crystal  symmetry  system  functional  remark  result  experiment
monoclinic Mo2Ti4Ge5  C2/c  Pb at the Ge position (Pb_{Ge}) (next to 2 Ge, 4 Mo and 5 Ti), 1 out of 20  HSE  -  substitution energy 2.22 eV  -
monoclinic NbHf2Te6  C2/m  two-dimensional structure, layer number N = 1  r²SCAN  doubtful: it includes the strain energy of another functional's geometry  formation energy -0.77 eV/atom  -
tetragonal Pb4Ir  P4/nbm  -  SCAN+rVV10  -  reflectance at 589 nm 61.06 %; refractive index at 589 nm 3.041; extinction coefficient at 589 nm 3.861; refractive index at 193 nm 0.805; extinction coefficient at 193 nm 2.134  -
CdSiP2 chalcopyrite  -  Cu at the Si position (Cu_{Si}), 1 out of 10  HSE  doubtful: the moment doesn't fit the electron count, so bands are partly filled on this k-mesh  computed widest gap near the Fermi level 1.434 eV; computed gap between filled and empty levels 0.000 eV; net spin moment of the cell 0.750 μB; largest spin moment on one atom 0.139 μB  undoped CdSiP2 (chalcopyrite, I-42d): band gap 2.2 eV (298 K)
monoclinic Bi2Nb9S16  C2/m  two widely spaced dopants  LDA  -  density of states within about 0.4 eV of the Fermi level 0.515 states/eV per atom  -
cubic NiIrY2(110) surface  Fm-3m  9.5 Å thick layer  HSE  -  work function 3.33 eV  -
orthorhombic KHS  Cmcm  -  mTASK  -  computed smallest direct gap 6.906 eV  -
hexagonal Al5Mo  P6322  -  GGA-PBEsol  -  density of states within about 0.4 eV of the Fermi level 0.193 states/eV per atom  -
tetragonal CuPt2Y  P4/mmm  neutral vacant Cu site (Va_{Cu}), 32 atoms/cell  r²SCAN  -  mean outward shift of the defect site's first shell of neighbours -0.006 Å; largest shift of a host atom 0.117 Å  -
Sn6Ge7Si3  Pm  neutral Ge vacancy (site 2 of 7), 32-atom cell  r²SCAN  -  mean outward shift of the defect site's first shell of neighbours -0.537 Å; largest shift of a host atom 2.062 Å  -
Ta3W2N5  Amm2  neutral W vacancy (site 2 of 2), 50-atom cell  r²SCAN+SOC  -  density of states within about 0.4 eV of the Fermi level 0.218 states/eV per atom  -
tetragonal Sn4MnSe5  I4  -  GGA-PBEsol  -  formation energy -0.39 eV/atom  -